K2SnTeO6 (space group R3) / r²SCAN + spin-orbit coupling / SOC-induced valence-band spin splitting: 9 meV / CB spin splitting: 0.00 meV
LiSO3Br (space group C2/m) / r²SCAN + spin-orbit coupling / SOC-induced valence-band spin splitting: 0.00 meV / linear spin-splitting coefficient for holes: 0.00 eV Å / CB spin splitting: 0.00 meV / conduction band spin splitting parameter αc: 0.00 eV Å
SrBi2O4 (space group I4_1, no. 80) / r²SCAN + spin-orbit coupling / SOC-induced valence-band spin splitting: 16 meV / CB spin splitting: 98 meV / conduction band spin splitting parameter αc: 0.33 eV Å
Ag2HgGeSeS3 (space group Cm, no. 8) / r²SCAN + spin-orbit coupling / SOC-induced valence-band spin splitting: 4 meV / linear spin-splitting coefficient for holes: 0.30 eV Å / CB spin splitting: 3 meV / conduction band spin splitting parameter αc: 0.34 eV Å
Rb3Mg2PaO6 (space group C2/m, no. 12) / r²SCAN + spin-orbit coupling / SOC-induced valence-band spin splitting: 0.00 meV / linear spin-splitting coefficient for holes: 0.00 eV Å / CB spin splitting: 0.00 meV / conduction band spin splitting parameter αc: 0.00 eV Å
γ-(NH4)2SiF6 / r²SCAN + spin-orbit coupling / SOC-induced valence-band spin splitting: 0.00 meV / CB spin splitting: 0.00 meV
C18H17BrO2S (space group P-1, no. 2) / r²SCAN + spin-orbit coupling / SOC-induced valence-band spin splitting: 0.00 meV / linear spin-splitting coefficient for holes: 0.00 eV Å / CB spin splitting: 0.00 meV / conduction band spin splitting parameter αc: 0.00 eV Å
CsAcPdO3 (space group C2/m, no. 12) / r²SCAN + spin-orbit coupling / SOC-induced valence-band spin splitting: 0.00 meV / linear spin-splitting coefficient for holes: 0.00 eV Å / CB spin splitting: 0.00 meV / conduction band spin splitting parameter αc: 0.00 eV Å
K2GeO2S (space group C2/m, no. 12) / r²SCAN + spin-orbit coupling / SOC-induced valence-band spin splitting: 0.00 meV / linear spin-splitting coefficient for holes: 0.00 eV Å / CB spin splitting: 0.00 meV / conduction band spin splitting parameter αc: 0.00 eV Å
C13H14N6O3 (space group P-1, no. 2) / r²SCAN + spin-orbit coupling / SOC-induced valence-band spin splitting: 0.00 meV / linear spin-splitting coefficient for holes: 0.00 eV Å / CB spin splitting: 0.00 meV / conduction band spin splitting parameter αc: 0.00 eV Å
SrTe2 (space group Pnma, no. 62) / r²SCAN + spin-orbit coupling / SOC-induced valence-band spin splitting: 0.00 meV / linear spin-splitting coefficient for holes: 0.00 eV Å / CB spin splitting: 0.00 meV / conduction band spin splitting parameter αc: 0.00 eV Å
CsSrAs (space group Pnma, no. 62) / r²SCAN + spin-orbit coupling / SOC-induced valence-band spin splitting: 0.00 meV / linear spin-splitting coefficient for holes: 0.00 eV Å / CB spin splitting: 0.00 meV / conduction band spin splitting parameter αc: 0.00 eV Å
Rb2CuBr3 (space group Pnma, no. 62) / r²SCAN + spin-orbit coupling / SOC-induced valence-band spin splitting: 0.00 meV / linear spin-splitting coefficient for holes: 0.00 eV Å / CB spin splitting: 0.00 meV / conduction band spin splitting parameter αc: 0.00 eV Å
RbBiH2F8 (space group P-1, no. 2) / r²SCAN + spin-orbit coupling / SOC-induced valence-band spin splitting: 0.00 meV / linear spin-splitting coefficient for holes: 0.00 eV Å / CB spin splitting: 0.00 meV / conduction band spin splitting parameter αc: 0.00 eV Å
Sr7ZrN6 (space group Pbcn) / r²SCAN + spin-orbit coupling / SOC-induced valence-band spin splitting: 0.00 meV / linear spin-splitting coefficient for holes: 0.00 eV Å / CB spin splitting: 0.00 meV / conduction band spin splitting parameter αc: 0.00 eV Å
Rb2Na2CeSe4 (space group C2/m) / r²SCAN + spin-orbit coupling / SOC-induced valence-band spin splitting: 0.00 meV / linear spin-splitting coefficient for holes: 0.00 eV Å / CB spin splitting: 0.00 meV / conduction band spin splitting parameter αc: 0.00 eV Å
LiAuF4 (space group C2/c, no. 15) / r²SCAN + spin-orbit coupling / SOC-induced valence-band spin splitting: 0.00 meV / linear spin-splitting coefficient for holes: 0.00 eV Å / CB spin splitting: 0.00 meV / conduction band spin splitting parameter αc: 0.00 eV Å
half-Heusler NbIrGe (space group F-43m) / r²SCAN + spin-orbit coupling / SOC-induced valence-band spin splitting: 0.00 meV / CB spin splitting: 0.00 meV
Sr5Zr3F22 (space group P2_12_12, no. 18) / r²SCAN + spin-orbit coupling / SOC-induced valence-band spin splitting: 0.00 meV / CB spin splitting: 0.00 meV
Sn2TeBr2 (space group R-3m) / r²SCAN + spin-orbit coupling / SOC-induced valence-band spin splitting: 0.00 meV / linear spin-splitting coefficient for holes: 0.00 eV Å / CB spin splitting: 0.00 meV / conduction band spin splitting parameter αc: 0.00 eV Å
KAu3SeS (space group P3m1, no. 156) / r²SCAN + spin-orbit coupling / SOC-induced valence-band spin splitting: 0.00 meV / linear spin-splitting coefficient for holes: 0.10 eV Å / CB spin splitting: 0.00 meV / conduction band spin splitting parameter αc: 0.21 eV Å
C11H9ClN2O4 (space group P-1, no. 2) / r²SCAN + spin-orbit coupling / SOC-induced valence-band spin splitting: 0.00 meV / linear spin-splitting coefficient for holes: 0.00 eV Å / CB spin splitting: 0.00 meV / conduction band spin splitting parameter αc: 0.00 eV Å
Au3ScO6 (space group P-1) / r²SCAN + spin-orbit coupling / SOC-induced valence-band spin splitting: 0.00 meV / linear spin-splitting coefficient for holes: 0.00 eV Å / CB spin splitting: 0.00 meV / conduction band spin splitting parameter αc: 0.00 eV Å
Cd2PAt (space group I-42d) / r²SCAN + spin-orbit coupling / SOC-induced valence-band spin splitting: 0.00 meV / linear spin-splitting coefficient for holes: 0.08 eV Å / CB spin splitting: 0.00 meV / conduction band spin splitting parameter αc: 0.06 eV Å
C12H15FN2O4 (space group C2, no. 5) / r²SCAN + spin-orbit coupling / SOC-induced valence-band spin splitting: 0.00 meV / CB spin splitting: 0.00 meV
Pb(XeF2)3(AsF6)2 (space group C2/m) / r²SCAN + spin-orbit coupling / SOC-induced valence-band spin splitting: 0.00 meV / linear spin-splitting coefficient for holes: 0.00 eV Å / CB spin splitting: 0.00 meV / conduction band spin splitting parameter αc: 0.00 eV Å
BaMg2(PO4)2 (space group P-3, no. 147) / r²SCAN + spin-orbit coupling / SOC-induced valence-band spin splitting: 0.00 meV / linear spin-splitting coefficient for holes: 0.00 eV Å / CB spin splitting: 0.00 meV / conduction band spin splitting parameter αc: 0.00 eV Å
Na5PaS5 (space group C2/m, no. 12) / r²SCAN + spin-orbit coupling / SOC-induced valence-band spin splitting: 0.00 meV / linear spin-splitting coefficient for holes: 0.00 eV Å / CB spin splitting: 0.00 meV / conduction band spin splitting parameter αc: 0.00 eV Å
SrMg3SnN4 (space group Cm, no. 8) / r²SCAN + spin-orbit coupling / SOC-induced valence-band spin splitting: 0.00 meV / CB spin splitting: 0.00 meV / conduction band spin splitting parameter αc: 0.05 eV Å
RbTlAgF3 (space group P2_1/m, no. 11) / r²SCAN + spin-orbit coupling / SOC-induced valence-band spin splitting: 0.00 meV / linear spin-splitting coefficient for holes: 0.00 eV Å / CB spin splitting: 0.00 meV / conduction band spin splitting parameter αc: 0.00 eV Å
ordered Cs0.25Na0.5Li0.25F (space group Cmcm, no. 63) / r²SCAN + spin-orbit coupling / SOC-induced valence-band spin splitting: 0.00 meV / linear spin-splitting coefficient for holes: 0.00 eV Å / CB spin splitting: 0.00 meV / conduction band spin splitting parameter αc: 0.00 eV Å
C9H15NO7 (space group Cc, no. 9) / r²SCAN + spin-orbit coupling / SOC-induced valence-band spin splitting: 2 meV / CB spin splitting: 0.00 meV